DFT results

r2SCAN run on cubic V2RbCsN4 in F-43m, no. 216, -3.6% biaxial strain in the (001) plane finished: strain energy per atom = 19.95 meV/atom, ⟨σ∥⟩ (tension positive) = -4.894 GPa
HSE06 run on monoclinic SnCu2Te3 in Cc, no. 9, -3% uniaxial strain along [001] (remark: doubtful) finished: calculated electronic band gap = 0.23 eV
PBEsol run on monoclinic Sn4CuPd2Ni in C2/m, no. 12, +1.2% uniaxial strain along [001] finished: DOS within ~0.2 eV of EF = 0.465 states/eV per atom, strain energy per atom = 0.534 meV/atom, σ_uniaxial (tensile > 0) = 0.771 GPa
EAM (force field) run on orthorhombic AuPd5 in Cmmm, no. 65 finished: mean atomic volume = 15.1 Å^3/atom
r2SCAN run on tetragonal ZrAg2MgSe4 in I-4, no. 82 finished: effective mass of electrons = 0.87 mₑ
HSE06+D3 run on triclinic C20Cl14N4 in P-1, no. 2, at 3 GPa finished: mean atomic volume = 15.0 Å^3/atom
HLE17 run on rhombohedral Cr2Sr3O8 in R-3m, no. 166 (remark: doubtful: the average over energy may be far from the value at the Fermi level itself, and can even change the other way) finished: DOS within ~0.4 eV of EF = 0.389 states/eV per atom
PBEsol run on hexagonal OsO3 in P6/mmm, no. 191 finished: DOS within ~0.2 eV of EF = 0.468 states/eV per atom, average electron speed at the Fermi level = 6.326 10⁵ m/s
HSE06 run on orthorhombic InLaCa2S4 in Cmmm, no. 65 (remark: doubtful: it includes the strain energy of another functional's geometry) finished: energy relative to the P2/m ordering = -14.08 meV/atom
PBEsol run on orthorhombic ordered Ta0.5Nb0.5N in Pmm2, no. 25, Pmm2 order with 33% unlike pairs finished: mean atomic volume = 11.2 Å^3/atom
SOGGA11 run on rhombohedral CrMn2GeS6 in R3, no. 146, +1.5% uniaxial strain along [0001] finished: magnetic moment per atom = 0.60 μB/atom
PBEsol+DMFT run on cubic Al2Ru in Fm-3m, no. 225, on the lattice of PtAl2 finished: long-time d-shell moment in the paramagnet (maximum over sites) = 0.043 μB, max. d-shell μ_inst = 1.362 μB, mass enhancement m*/m = 1.098
evGW0@r2SCAN run on orthorhombic ZnPb3SSe3 in Amm2, no. 38, at 1.5 GPa finished: calculated electronic band gap = 0.76 eV
r2SCAN+rVV10 run on rhombohedral Ni3Ca2As in R-3m, no. 166 finished: calculated electronic band gap = 0.00 eV
r2SCAN+D3(BJ) run on trigonal Mo2TaS5Te in P3m1, no. 156 finished: calculated electronic band gap = 0.00 eV
PET-OMat-S (machine-learned potential) run on orthorhombic Pt2Nb3Hf3 in Pmm2, no. 25 finished: mean atomic volume = 18.6 Å^3/atom
PBEsol run on tetragonal Ni2PtCo5 in I4/mmm, no. 139 finished: formation energy per atom = -0.01 eV atom⁻¹
MACE-MPA-0 (machine-learned potential) run on tetragonal Sn3Hg3S2Te4 in P4mm, no. 99 finished: formation energy per atom = -0.19 eV atom⁻¹
r2SCAN run on orthorhombic Al2MgTe4 in Ama2, no. 40 finished: mean atomic volume = 32.9 Å^3/atom
spline MEAM (force field) run on cubic Si in Ia-3, no. 206, -1.5% uniaxial strain along [110] finished: strain energy per atom = 3.426 meV/atom, σ_uniaxial (tensile > 0) = -4.157 GPa
rVV10 run on triclinic C14H14PtO16 in P-1, no. 2 finished: lowest zone-center optical phonon frequency (negative if imaginary) = 48.09 1/cm
r2SCAN+rVV10 run on cubic Hg3MnSe4 in P-43m, no. 215, +1% biaxial strain in the (111) plane finished: DOS within ~0.2 eV of EF = 0.036 states/eV per atom, DOS spin polarization near EF = 87.27 %, maximum site-projected spin moment = 4.367 μB, strain energy per atom = 1.377 meV/atom, ⟨σ∥⟩ (tension positive) = 0.804 GPa
MACE-MPA-0+D3(BJ) (machine-learned potential) run on rhombohedral Sr4Te3 in R-3m, no. 166, -2.4% uniaxial strain along [1-100] finished: strain energy per atom = 2.172 meV/atom, σ_uniaxial (tensile > 0) = -0.718 GPa
PET-OMat-S (machine-learned potential) run on orthorhombic SrCs2ClI3 in Immm, no. 71 finished: G_VRH = 4.73 GPa, Young's modulus (Voigt–Reuss–Hill average) = 12.42 GPa, VRH Poisson's ratio = 0.314, longitudinal acoustic velocity (polycrystalline average) = 2.233 km/s, speed of sound (shear waves, polycrystal) = 1.164 km/s, Debye temperature from elastic wave velocities = 103.7 K
PBEsol run on BaCa3Ge4O12 in Pm finished: mean atomic volume = 10.8 Å^3/atom
PBEsol run on trigonal YGeTaO6 in P-31m, no. 162 finished: formation energy per atom = -2.76 eV atom⁻¹
PET-OMat-S (machine-learned potential) run on rhombohedral TiCr2NiO6 in R3, no. 146 (remark: without LO-TO splitting) finished: highest optical phonon frequency at Γ = 664 1/cm
MACE-MPA-0 (machine-learned potential) run on CaTl2Bi2 in P63/mmc (remark: without LO-TO splitting) finished: highest optical phonon frequency at Γ = 132 1/cm
TASK run on orthorhombic ZrAg2Rb2Se4 in C222, no. 21 finished: median energy of optical excitations = 6.594 eV
PBEsol run on tetragonal Pd2ZrGe3 in I4/mmm, no. 139 finished: DOS within ~0.4 eV of EF = 0.380 states/eV per atom
HSE06 run on orthorhombic MnYC2 in Cmcm, no. 63, spins up-down-up-down finished: magnetic moment per atom = 0.00 μB/atom
AM05 run on tetragonal Al4Ni2PtIr in I4mm, no. 107, +3% uniaxial strain along [110] finished: DOS within ~0.2 eV of EF = 0.471 states/eV per atom